DFT results

RhFeF₆ in R3̄ by PBEsol → volume per atom 12 A^3/atom
SnCd₂GeP₄ in I4̄, biaxial ε∥ = +1.2%, (100) plane by LDA → volume per atom 23 A^3/atom